Computed values

[DFT (PBE)] orthorhombic platinum palladium silicide (Pt₄Pd₂Si₃) in #38, +1.12% shear strain between [010] and [100]: N(E) within ~0.2 eV of EF = 0.232 states/eV per atom, energy relative to the unstrained structure = 0.471 meV atom⁻¹, shearing stress = 0.922 GPa
[DFT (PBE)] tetragonal LiBe₂SiGe in #129, -1.5% biaxial strain in the (001) plane (remark: doubtful): N(E) within ~0.2 eV of EF = 0.204 states/eV per atom
[LDA (VWN)] niobium molybdenum sulfide (NbMoS₄), isolated sheet: N(E) within ~0.2 eV of EF = 0.498 states/eV per atom
[DFT (PBE)] B2 WMo: N(E) within ~0.2 eV of EF = 0.542 states/eV per atom, modulus of rigidity (Hill average) = 134.1 GPa, polycrystalline Young's modulus (Hill) = 347.4 GPa, structural energy difference relative to the Cmme form = -17.43 meV atom⁻¹, ν (Hill average) = 0.296, isotropic aggregate VP = 5.637 km/s
[PBE+D3(BJ)] tetragonal potassium gold indium iodide (K₂AuInI₆) in #123 (remark: doubtful): N(E) within ~0.2 eV of EF = 0.112 states/eV per atom
[DFT (PBE)] trigonal MnZnOTe in #156: N(E) within ~0.2 eV of EF = 0.074 states/eV per atom, DOS spin polarization near EF = 53.88 %, largest local magnetic moment (spin contribution) = 4.434 μ_B
[r2SCAN meta-GGA] TiAl2 in Cmmm: N(E) within ~0.2 eV of EF = 0.399 states/eV per atom
[DFT (PBE)] cubic manganese indium carbide (Mn₃InC) in #221: N(E) within ~0.2 eV of EF = 1.036 states/eV per atom, DOS spin polarization near EF = -56.19 %, largest local magnetic moment (spin contribution) = 1.858 μ_B